Simulation summary

Task: estimate the PET-OMat-S (machine-learned potential) result for C on the N site (site 4 of 4) in Si₂GeN₄ [P2₁/m] (1 out of 16).
Answer: substitution energy 3.42 eV

Q: What does DFT-PBE give for Be on the Ga site (site 4 of 7) in Ga₇As₃PSb₃ [P1] (1 out of 14) (remark: doubtful)?
A: The substitution energy is 0.52 eV.

Q: What does DFT-PBEsol give for Nb on the P site in LiPF₆ [R3̄] (1 out of 4)?
A: The substitution energy is -2.90 eV.

Q: What does DFT (LDA) give for Ti on the Sn site (site 2 of 3) in Sn₃GeO₈ [P2] (1 out of 6)?
A: The substitution energy is -4.68 eV.

Task: estimate the DFT-r2SCAN result for O on the N site (site 1 of 2) in β-Si₃N₄ [P6₃/m] (1 out of 24) (remark: doubtful).
Answer: substitution energy 1.57 eV

Q: What does DFT-r2SCAN give for Al on the Rh site in rutile RhO₂ (1 out of 8)?
A: The substitution energy is -5.20 eV.

Task: estimate the SevenNet-0 (machine-learned potential) result for S on the As site (site 2 of 5) in In₅GaPAs₅ [P3m1] (1 out of 15).
Answer: substitution energy -0.38 eV

Task: estimate the MACE-MPA-0+D3(BJ) (machine-learned potential) result for Ge on the Al site in delafossite CuAlO₂ [R3̄m] (+0.8% (0001) epitaxial strain, dopant fraction 1/7).
Answer: substitution energy 4.25 eV

Task: estimate the DFT-PBE result for P on the N site in HfTaN₂ [P6̄m2] (1 out of 18) (remark: doubtful: it includes the strain energy of another functional's geometry).
Answer: substitution energy 3.76 eV

Task: estimate the optB88-vdW result for Bi on the Si site (site 4 of 4) in SnSi₄Ge₅ [Cm] (1 out of 12) (remark: doubtful: it includes the strain energy of another functional's geometry).
Answer: substitution energy 1.14 eV

Task: estimate the r²SCAN+rVV10 result for Cd on the Al site in LaYAl₂O₆ [R32] (1 out of 8).
Answer: substitution energy 8.61 eV

Q: What does LAK give for Se on the N site (site 2 of 4) in Ga₅AlN₄As₂ [P3m1] (1 out of 12) (remark: doubtful: it includes the strain energy of another functional's geometry)?
A: The substitution energy is 0.46 eV.

Task: estimate the DFT-r2SCAN result for Bi on the Ge site in GeSi₇ [R3] (1 out of 4).
Answer: substitution energy 1.24 eV

Task: estimate the r²SCAN+rVV10 result for Ga on the Si site (site 1 of 2) in HfSiC₂ [P3m1] (1 out of 18).
Answer: substitution energy 1.84 eV

Q: What does DFT-r2SCAN give for Sn on the Al site in GaAl₂Sb₂As [Cm] (1 out of 10) (remark: doubtful)?
A: The substitution energy is 1.31 eV.

Q: What does MACE-MPA-0+D3(BJ) (machine-learned potential) give for C substituting for N (site 2 of 2) in beta-Ge3N4 [P63/m] (1 in 16)?
A: The substitution energy is 2.50 eV.

Q: What does DFT-r2SCAN give for Lu on the Ca site in CaMgZn₄As₄ [P2/m] (1 out of 4)?
A: The substitution energy is 0.86 eV.

Task: estimate the DFT-PBEsol result for Ta on the Nb site in NbPt₂Si₃ [Pmc2₁] (1 out of 4).
Answer: substitution energy 0.27 eV

Q: What does DFT (LDA) give for P on the C site (6-fold site) in Ti₄C₃ [R3̄m] (1 out of 12) (remark: doubtful: it includes the strain energy of another functional's geometry)?
A: The substitution energy is -1.53 eV.

Task: estimate the DFT-PBEsol result for Ca on the Y site (site 1 of 2) in Y₂Sc₂AlN₅ [R3m] (1 out of 6).
Answer: substitution energy 2.41 eV

Q: What does MACE-MPA-0 (machine-learned potential) give for Br on the Se site in a sheet of Al₂SeS (1 out of 9)?
A: The substitution energy is 0.36 eV.

Q: What does r²SCAN+D3(BJ)-ATM give for Sc substituting for Hf (next to 4 S and 2 Se) in Hf3ZrS5Se3 [Cm] (1 in 6) (remark: doubtful)?
A: The substitution energy is 0.40 eV.

Q: What does DFT-PBEsol give for Li on the Mg site (site 2 of 2) in Mg₂Zn₃S₅ [R3m] (1 out of 8)?
A: The substitution energy is 1.89 eV.

Q: What does DFT-PBE give for Ru on the Co site (next to 6 Si and 2 Zr) in Zr₃Co₂Ni₂Si₅ [Pmm2] (1 out of 4)?
A: The substitution energy is -0.05 eV.